Simulation summary

- amorphous Si79Ca21 oxynitride with 36% N: r²SCAN+rVV10 (remark: a learned potential made the glass) density ρ 2.757 g/cm3, modulus of elasticity 110 GPa, average cation CN 4.43, mean nearest-neighbour bond distance 1.898 Å, formation energy -2.32 eV per atom
- amorphous GeO₂-La₂O₃-TeO₂ (molar ratio 73.8:2.6:23.6): r²SCAN+rVV10 (remark: a learned potential made the glass) density ρ 4.534 g/cm3, modulus of elasticity 56.9 GPa, average cation CN 4.27, mean nearest-neighbour bond distance 1.859 Å, formation energy -1.67 eV per atom
- amorphous SiO₂-Al₂O₃ (molar ratio 97.4:2.6): a learned potential density ρ 2.218 g/cm3, number density n 66.64 atoms/nm³, average cation coordination 3.993
- amorphous Ge34Sn12Se54: r²SCAN+rVV10 (remark: a learned potential made the glass) density ρ 4.932 g/cm3, modulus of elasticity 25.1 GPa, ⟨CN⟩ 2.91, mean nearest-neighbour bond distance 2.550 Å, formation energy -0.213 eV per atom
- amorphous Al51Hf49 oxide: r²SCAN+rVV10 (remark: a learned potential made the glass) density ρ 6.792 g/cm3, modulus of elasticity 158 GPa, average cation CN 5.52, mean nearest-neighbour bond distance 1.979 Å, formation energy -3.48 eV per atom
- amorphous Se₄₆Ge₃₇Sb₁₀Si₇: a learned potential density ρ 4.552 g/cm3, number density n 35.45 atoms/nm³, ⟨r⟩ 3.034
- amorphous Fe83B11Si6: r²SCAN (remark: a learned potential made the glass) density ρ 7.295 g/cm3, ⟨CN⟩ 12.4, mean nearest-neighbour bond distance 2.528 Å, formation energy 0.0197 eV per atom
- amorphous Al₂O₃-SiO₂-Li₂O (molar ratio 38.5:46.2:15.4): r²SCAN+rVV10 (remark: a learned potential made the glass) density ρ 2.659 g/cm3, modulus of elasticity 95.3 GPa, average cation CN 4.15, mean nearest-neighbour bond distance 1.789 Å, formation energy -3.03 eV per atom
- amorphous W77N18Si5: r²SCAN (remark: a learned potential made the glass) density ρ 16.63 g/cm3, formation energy 0.184 eV per atom
- amorphous Hf65Zr35 oxide: r²SCAN+rVV10 (remark: a learned potential made the glass) density ρ 7.969 g/cm3, modulus of elasticity 141 GPa, average cation CN 6.32, mean nearest-neighbour bond distance 2.110 Å, formation energy -3.69 eV per atom
- amorphous Zr₀.₅₇Hf₀.₄₃O₂: r²SCAN+rVV10 (remark: a learned potential made the glass) density ρ 7.271 g/cm3, modulus of elasticity 142 GPa, average cation CN 6.56, mean nearest-neighbour bond distance 2.127 Å, formation energy -3.68 eV per atom
- amorphous Se₈₄As₁₆: r²SCAN+rVV10 (remark: a learned potential made the glass) density ρ 4.294 g/cm3, modulus of elasticity 13.5 GPa, ⟨CN⟩ 2.15
- amorphous In₂O₃-ZnO-WO₃ (molar ratio 29.9:45.5:24.7): r²SCAN+rVV10 (remark: a learned potential made the glass) density ρ 6.651 g/cm3, modulus of elasticity 86.0 GPa, average cation CN 5.11, mean nearest-neighbour bond distance 2.050 Å, formation energy -1.86 eV per atom
- amorphous Si₀.₇₅Al₀.₁₉B₀.₀₆O₁.₅₆N₀.₂₁: r²SCAN+rVV10 (remark: a learned potential made the glass) density ρ 2.427 g/cm3, modulus of elasticity 87.5 GPa, average cation CN 3.98, mean nearest-neighbour bond distance 1.661 Å, formation energy -2.68 eV per atom
- amorphous Zn50Sn20Al16W14 oxide: r²SCAN+rVV10 (remark: a learned potential made the glass) density ρ 5.697 g/cm3, modulus of elasticity 94.9 GPa, average cation CN 4.75, mean nearest-neighbour bond distance 1.953 Å, formation energy -2.00 eV per atom
- amorphous Al₂O₃-ZrO₂-B₂O₃ (molar ratio 47.2:37.4:15.4): r²SCAN+rVV10 (remark: a learned potential made the glass) density ρ 3.769 g/cm3, modulus of elasticity 146 GPa, average cation CN 4.91, mean nearest-neighbour bond distance 1.871 Å, formation energy -3.19 eV per atom
- amorphous Fe78B13Si9: r²SCAN (remark: a learned potential made the glass) density ρ 7.126 g/cm3, ⟨CN⟩ 12.3, mean nearest-neighbour bond distance 2.513 Å, formation energy -0.00869 eV per atom
- amorphous La₀.₄₇Si₀.₃₈Hf₀.₁₅O₁.₅₄N₀.₁₅: r²SCAN+rVV10 (remark: a learned potential made the glass) density ρ 5.561 g/cm3, modulus of elasticity 88.7 GPa, average cation CN 5.82, mean nearest-neighbour bond distance 2.231 Å, formation energy -3.32 eV per atom
- amorphous Al₂O₃-SrO-TiO₂-HfO₂ (molar ratio 26.6:43:20.3:10.1): r²SCAN+rVV10 (remark: a learned potential made the glass) density ρ 4.205 g/cm3, modulus of elasticity 81.6 GPa, average cation CN 5.35, mean nearest-neighbour bond distance 2.174 Å, formation energy -3.34 eV per atom
- amorphous W₃₈Al₂₉Ni₂₁Mo₁₂: r²SCAN (remark: a learned potential made the glass) density ρ 11.61 g/cm3, ⟨CN⟩ 12.5, mean nearest-neighbour bond distance 2.742 Å, formation energy 0.0482 eV per atom
- amorphous Ni₄₈Fe₂₅B₂₀Ga₇: r²SCAN (remark: a learned potential made the glass) density ρ 8.005 g/cm3, ⟨CN⟩ 11.9, mean nearest-neighbour bond distance 2.425 Å, formation energy -0.0860 eV per atom
- amorphous Y₂O₃-HfO₂-Ta₂O₅ (molar ratio 38.3:43.8:18): r²SCAN+rVV10 (remark: a learned potential made the glass) density ρ 7.221 g/cm3, modulus of elasticity 121 GPa, average cation CN 6.45, mean nearest-neighbour bond distance 2.193 Å, formation energy -3.65 eV per atom
- amorphous Al₂O₃-ZrO₂-Ta₂O₅ (molar ratio 40.3:56.1:3.6): r²SCAN+rVV10 (remark: a learned potential made the glass) density ρ 4.607 g/cm3, modulus of elasticity 144 GPa, average cation CN 5.39, mean nearest-neighbour bond distance 1.973 Å, formation energy -3.38 eV per atom
- amorphous Se₆₇Ge₂₂Si₁₁: a learned potential density ρ 3.594 g/cm3, number density n 30.07 atoms/nm³, ⟨r⟩ 2.658
- amorphous SnO₂-GeO₂-ZnO (molar ratio 80:14:6): r²SCAN+rVV10 (remark: a learned potential made the glass) density ρ 6.143 g/cm3, modulus of elasticity 116 GPa, average cation CN 5.68, mean nearest-neighbour bond distance 2.039 Å, formation energy -1.72 eV per atom
- amorphous ZnO-SiO₂-In₂O₃ (molar ratio 54.7:33.5:11.7): r²SCAN+rVV10 (remark: a learned potential made the glass) density ρ 4.845 g/cm3, modulus of elasticity 86.1 GPa, average cation CN 4.43, mean nearest-neighbour bond distance 1.936 Å, formation energy -2.12 eV per atom
- amorphous Te₅₉.₂Se₂₀.₈Ga₁₃Si₇: a learned potential density ρ 5.024 g/cm3, number density n 29.38 atoms/nm³, ⟨r⟩ 2.579
- amorphous In₂O₃-Ga₂O₃-SnO₂-ZnO (molar ratio 31.6:18.8:31.6:18): r²SCAN+rVV10 (remark: a learned potential made the glass) density ρ 6.239 g/cm3, modulus of elasticity 107 GPa, average cation CN 5.22, mean nearest-neighbour bond distance 2.059 Å, formation energy -1.80 eV per atom
- amorphous Al₂O₃-HfO₂-ZrO₂ (molar ratio 47.1:42.6:10.3): r²SCAN+rVV10 (remark: a learned potential made the glass) density ρ 5.564 g/cm3, modulus of elasticity 165 GPa, average cation CN 5.30, mean nearest-neighbour bond distance 1.945 Å, formation energy -3.41 eV per atom
- amorphous ZrO₂-HfO₂-Nb₂O₅-Al₂O₃ (molar ratio 44.4:32.1:14.2:9.3): r²SCAN+rVV10 (remark: a learned potential made the glass) density ρ 6.092 g/cm3, modulus of elasticity 131 GPa, average cation CN 6.11, mean nearest-neighbour bond distance 2.060 Å, formation energy -3.41 eV per atom
- amorphous SiO₂-Al₂O₃-Na₂O (molar ratio 84.4:8.7:6.9): r²SCAN+rVV10 (remark: a learned potential made the glass) density ρ 2.242 g/cm3, modulus of elasticity 63.8 GPa, average cation CN 4.16, mean nearest-neighbour bond distance 1.776 Å, formation energy -2.97 eV per atom
- amorphous SiO₂-B₂O₃-GeO₂ (molar ratio 81.4:13:5.6): r²SCAN+rVV10 (remark: a learned potential made the glass) density ρ 2.267 g/cm3, modulus of elasticity 54.2 GPa, average cation CN 3.77, mean nearest-neighbour bond distance 1.581 Å, formation energy -2.82 eV per atom